Formula & Space group & Functional & Remark & Result \\
\hline
KInP & C2/m, No. 12 & r²SCAN+rVV10 & - & net magnetization 0.0 μ_B/atom \\
KBa$_5$Hf$_5$NbO$_{18}$ & Pmmm, No. 47 & DFT-r2SCAN & without LO-TO splitting & highest optical phonon frequency at Γ 825 1/cm \\
Y$_5$N$_3$S$_2$ & R$\bar{3}$m, No. 166 & DFT-r2SCAN & - & ρ$_{calc}$ 5.35 g/cc; E$_{hull}$ (compound itself excluded from the hull) 5 meV per atom; E$_{coh}$ 6.16 eV atom⁻¹; D(E$_F$) 0.24 per eV per atom \\
Cu$_2$TiO$_4$ & P4$_1$22, No. 91 & a learned potential, on a structure that the potential relaxed and DFT didn't & - & mean atomic volume of the structure optimised with a machine-learned potential and not with DFT 10.43 Å^3/atom; E$_f$ (MLIP energy and geometry, not DFT-relaxed) -1.739 eV atom⁻¹; ΔE$_{MLIP}$ vs. competing phases (MLIP-relaxed, not DFT-relaxed) 97 meV per atom \\
Li$_5$Ge$_4$ & Amm2, No. 38 & DFT-PBEsol & - & ρ$_{calc}$ 3.84 g/cc; D(E$_F$) 0.30 per eV per atom \\
Ga$_2$Al$_5$ & P$\bar{3}$m1, No. 164 & DFT-r2SCAN & - & ρ$_{calc}$ 3.97 g/cc; E$_{coh}$ 3.35 eV atom⁻¹; D(E$_F$) 0.351 per eV per atom \\
MgAl$_3$(110) surface & P4/mmm, No. 123 & DFT-r2SCAN & - & surface energy γ 0.9 J/m^2 \\
Al$_2$BiAs & I$\bar{4}$2d, No. 122 & r²SCAN's bands fitted to HSE06's (with spin-orbit coupling) & - & band-gap energy of the bands employed, from HSE06 with spin-orbit coupling (SOC) 1.14 eV \\